Calculated properties

DFT (r2SCAN) run on PdIrNbTa (Pmmm), 193Ir Mössbauer spectrum finished: δ_IS (Ir, rel. to Ir metal) = 1.16 mm/s
DFT (r2SCAN) run on InIrRhZr (F-43m), 193Ir Mössbauer spectrum finished: δ_IS (Ir, rel. to Ir metal) = 0.21 mm/s, quadrupole splitting ΔE_Q of Ir = 0.00 mm/s
DFT (r2SCAN) run on IrCoY (Imma), 193Ir Mössbauer spectrum finished: δ_IS (Ir, rel. to Ir metal) = 1.28 mm/s
DFT (r2SCAN) run on IrTcCaSi₂ (I-4m2), 193Ir Mössbauer spectrum finished: δ_IS (Ir, rel. to Ir metal) = 0.11 mm/s
DFT (r2SCAN) run on IrNiZrSc (F-43m), 193Ir Mössbauer spectrum finished: δ_IS (Ir, rel. to Ir metal) = 2.31 mm/s
DFT (r2SCAN) run on IrNiBaGe₂ (I-4m2), 193Ir Mössbauer spectrum finished: δ_IS (Ir, rel. to Ir metal) = 0.14 mm/s
DFT (r2SCAN) run on IrZr₃Y₃Te₂ (P-62m), 193Ir Mössbauer spectrum finished: δ_IS (Ir, rel. to Ir metal) = 2.54 mm/s
DFT (r2SCAN) run on Sn₂Ir₂La (I4/mmm), 193Ir Mössbauer spectrum finished: δ_IS (Ir, rel. to Ir metal) = 0.74 mm/s
DFT (r2SCAN) run on IrCu₂O₆ (Pnnm), 193Ir Mössbauer spectrum finished: δ_IS (Ir, rel. to Ir metal) = 0.95 mm/s
DFT (r2SCAN) run on HfCo2Ir (P4/mmm), 193Ir Mössbauer spectrum finished: δ_IS (Ir, rel. to Ir metal) = 1.37 mm/s
DFT (r2SCAN) run on Al₃CuIrRhHf₃ (P-6), 193Ir Mössbauer spectrum finished: δ_IS (Ir, rel. to Ir metal) = 1.63 mm/s
DFT (r2SCAN) run on IrY₂Ge (P2₁/m), 193Ir Mössbauer spectrum finished: δ_IS (Ir, rel. to Ir metal) = 1.75 mm/s